DFT results

Q: What does r2SCAN meta-GGA give for Ba₂RhAu (space group Amm2, no. 38)?
A: The mean atoms-in-molecules (AIM) basin volume for Ba is 29.3 Å3, the mean atoms-in-molecules (AIM) basin volume for Rh is 32.1 Å3 and the mean atoms-in-molecules (AIM) basin volume for Au is 32.8 Å3.

Task: estimate the r²SCAN+U result for K₃MnO₄ (space group I-42m, no. 121).
Answer: electron effective mass in the ab plane 5.0 m_e and electron effective mass along c 11 m_e

Task: estimate the r²SCAN+rVV10 result for K3OBr (space group Pm-3m).
Answer: shear modulus G 15.2 GPa, Young's modulus E 37.7 GPa, Poisson ratio 0.24, density 2.59 g/cm3, hydrostatic bulk modulus 24.3 GPa and universal anisotropy index (5G_V/GR + KV/KR − 6) 0.69

Task: estimate the r2SCAN meta-GGA result for Sc4Se3S2 (space group C2/m).
Answer: intensity reflection coefficient at 450 nm 24 %, intensity reflection coefficient at 550 nm 14 %, intensity reflection coefficient at 633 nm 10 % and intensity reflection coefficient at 650 nm 9 %

Q: What does r2SCAN meta-GGA give for Ta₂Ni₂Pt (space group P4/mbm, no. 127)?
A: The colour parameter L* is 75, the redness (a*) is 2, the yellowness (b*) is -5 and the chroma (C*ab) is 6.

Task: estimate the r²SCAN+rVV10 result for C₈H₁₄CaCl₂N₆O₄ (space group P-1, no. 2).
Answer: calculated band gap 4.0 eV

Task: estimate the HSE06 hybrid DFT result for C₈H₁₂BGaIN₄S₂ (space group C2/m, no. 12).
Answer: calculated smallest direct gap 3.51 eV, calculated band gap with SOC 3.37 eV and calculated lowest direct energy gap with spin–orbit effects 3.48 eV

Q: What does r2SCAN meta-GGA give for CaAgGa₂ (space group Pnma, no. 62)?
A: The absorptive part of the interband relative permittivity at 3 eV is 17 and the absorptive part of the interband relative permittivity at 5 eV is 4.5.